DFT results

At the r2SCAN+rVV10 level, La,H-codoped t-ZrO2 (P42/nmc) with 6.25% La on the cation sublattice and 3.12% H on the anion sublattice (fully relaxed Zr30La2O62H2 supercell, one special quasi-random structure) (remark: this method missed its lab check) shows a direction-averaged clamped-strain static permittivity of 50.1, a minimum principal static dielectric constant (clamped, constant strain) of 20.6, an intermediate principal value of the clamped static dielectric tensor of 61.0 and a maximum principal static dielectric constant, strain-clamped of 68.6. According to optB88-vdW//r2SCAN+rVV10, the reaction Mo(CO)6 → Mo(CO)5* + CO* at a full inhibitor layer of hexanethiol (bound by HexSH → C6H13S* + ½ H2; 6.1 per nm²) on bare (110) face of tungsten (supercell area of 1.48 nm²) (remark: not checked against measurements; other bonds change too; the inhibitors move aside, over an unknown barrier; the top may be a constrained point on the way into the layer) has an apparent activation energy relative to the separated reactants of 3.21 eV and an inhibitor-induced shift in transition-state energy (inhibited minus uninhibited surface, each at its best site) of 7.71 eV. According to r2SCAN+rVV10, non-polar orthorhombic (Pbcn) HfO2 with Si on 6.25% of the cation sites (clamped to the polar phase's (001) plane at -2% biaxial strain, in its own lowest orientation, one quasi-random Hf30Si2O64 cell) (remark: not checked against measurements) has a minimum pseudocubic lattice parameter of 4.888 Å, a middle pseudocubic lattice parameter of 5.165 Å and a length of the longest pseudocubic cell edge of 5.604 Å. According to r2SCAN+rVV10, the reaction Si-H* + BuSH → Si-SBu* + H2 (BuSH = butanethiol) on Si(100)-2×1:H, with a single H on every dimer atom (supercell area of 1.18 nm²) (remark: this method missed its lab check on barriers) has an energy barrier with respect to the adsorbed state of 1.63 eV and an apparent activation energy relative to the separated reactants of 1.27 eV. According to RPBE ΔSCF on r2SCAN+rVV10 geometries, a surface Ru atom (bonded to 6 Al and 4 Ru, and to S of the adsorbate; 0.1 Å above the adsorbate-free surface's top heavy atom) beside reacted BuSH (split into C4H9S (on Ru) and H (on Ru)) on bare RuAl(110) (coverage 1.00 per nm²) (remark: its lab check passed, but had no case like this; other products may be lower) has an EB(Ru 3d5/2) − EB(substrate Ru 3d5/2) of 0.29 eV. At the transition-state theory on optB88-vdW//r2SCAN+rVV10 level, WCl5 adsorbed on a full inhibitor layer of (dimethylamino)trimethylsilane (bound by SiMe3(NMe2) + H* → SiC3H9* + C2H7N; 2.7 per nm²), less one molecule per cell, on OH-terminated amorphous Al2O3 (7.2 OH nm⁻²) (supercell area of 1.11 nm²) (remark: not checked against measurements; one patch of a glass that a learned potential made; the slab has a lower form; with estimated vibrations) shows an Arrhenius activation energy for molecular desorption (400 °C) of 1.52 eV, a log10(k_des/s⁻¹) for molecular desorption at 250 °C of 3.5, a log10(k_des/s⁻¹) for molecular desorption at 400 °C of 6.7 and a log10(k_des/s⁻¹) for molecular desorption at 550 °C of 8.8. At the r²SCAN level, a freestanding 3.04-nm-thick (100)-oriented thin film of Cu in Fm-3m (thickness of 17 atomic planes) shows a density of states at the Fermi level of 0.295 states/(eV atom). At the r2SCAN+rVV10 on rescaled rev-vdW-DF2 geometries level, a single Cl-for-Ti substitution 3.8 Å under the mixed Si–Ti termination of Ti5Si3(0001) (remark: the same calculation in rev-vdW-DF2 missed its lab check on pure metals; the slab may have a lower magnetic state) shows an E_f(Cl_Ti) vs. HCl(g) − 0.5 H2(g) and solid Ti of 4.83 eV. At the rev-vdW-DF2//r2SCAN+rVV10 level, the reaction O-H* + Ru(chd)(CO)3 → O-Ru(CO)3(chd·H)* (Ru(chd)(CO)3 = tricarbonyl(1,3-cyclohexadiene)ruthenium) at a full inhibitor layer of acetic acid (bound by AcOH + OH* → C2H3O2* + H2O; 3.4 per nm²), less one molecule per cell, on amorphous SiO2 with 4.1 OH per nm² (1.45 nm² cell) (remark: not checked against measurements; an unconfirmed saddle; one patch of a glass that a learned potential made; the slab has a lower form) shows an apparent activation energy relative to the separated reactants of 0.91 eV, an energy barrier with respect to the adsorbed state of 1.47 eV and an inhibitor-induced shift in transition-state energy (inhibited minus uninhibited surface, each at its best site) of 0.95 eV. At the transition-state theory on r2SCAN+rVV10 level, MoCl5 adsorbed on a full inhibitor layer of octylphosphonic acid (bound by OctPO3H2 + NH2* → PC8H18O3* + NH3; 4.3 per nm²), less one molecule per cell, on amorphous Si3N4 with 4.3 NH2 and 4.3 NH per nm² (1.16 nm² cell) (remark: not checked against measurements; one patch of a glass that a learned potential made; the reference layer relaxed to a lower form; the slab has a lower form; with estimated vibrations) shows a log10(k_des/s⁻¹) for molecular desorption at 250 °C of 13.0. According to HSE, the Zn_La defect in hexagonal La2O3 in P-3m1 (spin-polarized, total moment 1 μB at charge state 0 and 0 μB at charge state -1) (remark: the same atoms are lower as another defect; the host also self-traps holes; such energies were too low in their lab check) has a vertical absorption energy for exciting a valence band electron to the defect at charge 0 of 1.92 eV. At the ωB97M-V//ωB97X-D3(BJ) level, the reaction Ta(SiH3)Cl4(g) → TaCl4(g) + SiH3(g) (remark: not checked against measurements) shows a bond dissociation energy at 0 K of 1.85 eV. According to r²SCAN, the Li_Ta defect in Ta in Im-3m (remark: the same calculation in PBEsol missed its lab check) has a V_rel of -3.1 Å³, a strain derivative of the formation energy under tensile biaxial strain in the (110) plane of 38 meV/% and a dE_f/dε (uniaxial stress ∥ [100], tensile ε > 0) of 10 meV/%. At the r²SCAN level, Mg migration by the vacancy mechanism in Al3Sc in Pm-3m (on Al's site, paired with a vacancy of Al) shows a QTAIM charge of Mg in the ground-state configuration of 1.47 e, a Mg magnetic moment in the lowest-energy configuration of 0.0 Bohr magnetons, a defect-induced volume change upon relaxation, lowest-energy state of 5.3 Å³, a nearest magnesium-aluminum separation in the lowest-energy state of 2.89 Å and a nearest magnesium-scandium separation in the lowest-energy state of 2.92 Å. At the r²SCAN level, a Zn atom (bonded to 4 O; 3.38 Å from the defect) at an O vacancy (charge +2; the missing O was bonded to 2 Ga and 1 Zn; nearest metals Ga at 2.1 Å, Zn at 2.2 Å, Ga at 2.6 Å, Zn at 3.0 Å and In at 3.2 Å) in InGaZnO4 in the amorphous state (remark: not checked against measurements; a learned potential made the glass; without the cell's charged background, about 0.2 eV higher per unit of positive charge; with the core hole its sign may differ) shows a Zn 1s BE shift (initial state only) vs. mean Zn BE of the defect-free film of -0.02 eV and a Zn 1s BE shift (initial state only, same atom, defective minus pristine) of 0.02 eV. According to r2SCAN+rVV10, the band of the wag of OH2 bonded to Ga (mixed with the bend of OH bonded to Ga; the higher in wavenumber of 2 such; 2 modes per cell) on GaN(0001), with OH on three in four of the top Ga atoms and H2O on the rest (1.0 nm² cell) (remark: not checked against measurements; the slab has an unscreened polarization field) has an infrared intensity per cell for polarization perpendicular to the surface of 240 km/mol.